First-principles data

According to DFT-PBEsol, ZrTi2VS8 (P2/m) has an E_f of -1.19 eV/atom.

According to MACE-MPA-0 (machine-learned potential), Li2BiNbO6 (R-3) has an E_f of -1.97 eV/atom.

According to AM05, RhNiAl2 (P4/mmm) (remark: doubtful: it includes the strain energy of another functional's geometry) has an E_f of -0.86 eV/atom.

According to r2SCAN+D3(BJ), Al2CS (R3m) (remark: doubtful: it includes the strain energy of another functional's geometry) has an E_f of -0.63 eV/atom.

At the DFT-PBE level, ordered Ta0.5Nb0.5N (P-6) (remark: doubtful: it includes the strain energy of another functional's geometry) shows an E_f of -1.17 eV/atom.

At the PBE+D3(BJ) level, K3ClBr2 (P3m1) (P3m1 chemical order, 12% hetero-pairs) (remark: doubtful: it includes the strain energy of another functional's geometry) shows an E_f of -1.99 eV/atom.

According to DFT-PBE, ordered Na0.5Li0.5BaBi (P-62m) has an E_f of -0.79 eV/atom.

At the RPBE level, TaSi3C2Ge2 (P3m1) (remark: doubtful: it includes the strain energy of another functional's geometry) shows an E_f of 0.22 eV/atom.